Simulation summary

compound & symmetry & system & method & result & measured \\
\hline
Sr$_6$Y$_2$Al$_4$O$_{15}$ & P2/c & gap: G0W0 & the Bethe-Salpeter equation (on r2SCAN's bands, from G0W0's gap) & theoretical energy of the lowest optically active exciton (with E$_g$ from G0W0) 6.18 eV & - \\
PbAl$_2$Sb$_2$O$_7$ & R32 & - & AFQMC on cohesion (against r2SCAN) & AFQMC correction to the cohesive energy 0.03 eV/atom & - \\
BaCd & Cmcm & no spin & r2SCAN & V/N 40.2 Å³/atom & - \\
Hf$_2$ZrN$_4$ & I$\bar{4}$2d & - & r2SCAN & K$_0$ 209 GPa & - \\
WMo3 & Fm-3m & - & r2SCAN & shear modulus 136 GPa; elastic modulus (E) 352 GPa & - \\
Mg5Te4S & Immm & - & derived from diffusion Monte Carlo on cohesion (with LDA's fixed nodes) and from the RPA on formation and cohesion (on r2SCAN's orbitals) & cohesive-energy deficit in the random-phase approximation (RPA) 0.17 eV/atom & - \\
stannite-type silver zinc tin sulfide & - & - & r2SCAN+rVV10 & E$_f$ -0.47 eV/atom & - \\
α-lanthanum dicarbide & - & - & r2SCAN & E$_f$ -0.32 eV/atom & formation enthalpy -17 kcal/mol (298 K) \\